Calculated properties

| Compound | Space group | System | Functional | Remark | Surface energy γ [J/m^2] |
|---|---|---|---|---|---|
| NiFe | R-3m | (11-20) surface, 6.2 Å film | DFT-PBE | doubtful: it includes the strain energy of another functional's geometry | 2.58 |